First-principles data

r²SCAN on HSE06 geometries gives Pt on Hf's site in HfZrO4 in Pc (polar orthorhombic phase, Hf and Zr in alternate (001) planes, charge -3, spin 1/2, about C1 symmetry, nucleus: Zr with 7 O at 2.02 to 2.33 Å and 1 Pt at 2.77 Å, 2.77 Å from the atom with the most spin) (remark: not checked against measurements; this charge is never the stable one) a quadrupole interaction constant eQV_zz/h for zirconium-91 of -33.9 MHz.